1. Al1 P1 S3 Se1 (space group P1): PBEsol mean atomic volume 22.9 A^3/atom
2. Ba1 O4 Pb2 Sr1 (space group Cmmm): r²SCAN mean atomic volume 18.4 A^3/atom
3. CuCoNiO4 (space group Imma), N substituting for O (next to 1 Co, 1 Cu and 2 Ni), 1 in 16: r2SCAN+rVV10 (remark: doubtful: it includes the strain energy of another functional's geometry) substitutional energy 2.69 eV
4. In1 La3 Mg3 Pd2 (space group P-62m), (10-10) slab, slab thickness = 6.5 Å: HSE06 theoretical band-gap energy 0.00 eV
5. CoAl5 (space group P-3m1), (10-10) surface, 4.9 Å film: r²SCAN γ_surf 1.17 J m-2
6. Se2 Ta1 Te2 W1 (space group P3m1), neutral Te vacancy (site 3 of 4), supercell size: 36 atoms, reference: pure elements: r2SCAN-L (remark: doubtful: it includes the strain energy of another functional's geometry) defect formation enthalpy ΔHf 2.31 eV
7. In4 Rb1 (space group I4/mmm), neutral In vacancy (5-fold site), 25-atom supercell, In-rich conditions: HSE06 (remark: doubtful: it includes the strain energy of another functional's geometry) defect formation enthalpy ΔHf 1.22 eV
8. Hf1 N5 Ti2 Zr2 (space group I4mm): SevenNet-l3i5 (machine-learned potential) formation energy from the elements -1.70 eV atom⁻¹
9. Mn1 Ni4 P3 Y2 (space group P-4m2), neutral Ni vacancy (site 2 of 3), supercell size: 40 atoms: PBEsol+DMFT largest long-lived d-shell local moment in the paramagnetic state 3.505 μ_B, largest instantaneous d-shell magnetic moment 3.659 μ_B
10. KTe (dipotassium ditelluride) (space group P63/mmc), (11-20) slab, slab thickness = 13.9 Å: PBEsol γ_surf 0.25 J m-2
11. BiBO3 (bismuth orthoborate) (space group P21/c), (100) slab, slab thickness = 12.4 Å: HSE06 electron affinity (EA) 1.65 eV
12. Fe6 Mn3 Ni2 Pd1 (space group P4mm), Ni-site Ge (next to 8 Fe and 4 Mn), 1 in every 8 substituted: BEEF-vdW (remark: doubtful: it includes the strain energy of another functional's geometry) substitutional energy -0.69 eV
13. Co8 Mo1 (space group I4/mmm): r²SCAN density of states within about 0.2 eV of the Fermi energy 1.004 states/eV per atom, spin polarisation of the electronic states near the Fermi level -15.31 %, max. atomic spin moment ms 1.810 μ_B
14. In3 Pt1 Sn2 Sr3 (space group P31m), neutral Sn vacancy, supercell size: 27 atoms, reference: pure elements: r2SCAN+rVV10 (remark: doubtful: it includes the strain energy of another functional's geometry) defect formation enthalpy ΔHf 1.22 eV
15. Al2 B1 Ir6, (111)-oriented film, ~9 Å thick, indexed on the ordered crystal's axes, outermost Al replaced by Ga: r²SCAN theoretical band-gap energy 0.00 eV
16. Ga1 O3 Si1 (space group P-31m), (11-20) slab, slab thickness = 9.4 Å: HSEsol theoretical min. direct gap 4.698 eV